[r2SCAN+rVV10] low-cristobalite SiO2(101) (single-silanol coverage: 4.9 nm⁻²), band of the antisymmetric deformation of CH3 bonded to N (mixed with the antisymmetric deformation of CH3 bonded to C; 4 modes per cell) at the reacting site after the step O-H* + Mo(NtBu)2(NMe2)2 → O-Mo(NtBu)2(NMe2)* + HNMe2, computational cell 1.6 nm² in area (remark: such values missed their lab check in r2SCAN+rVV10; the product may have lower forms): intensity-weighted harmonic frequency ΣI_iω_i/ΣI_i = 1478 1/cm, harmonic wavenumber after deuteration (H → D) = 1062 1/cm
[RPBE at r2SCAN's lattice] c-Si, interstitial B atom, charge +1, C3v symmetry, local vibrational mode: the only one: harmonic vibrational frequency (64-site supercell, single k-point) = 698 1/cm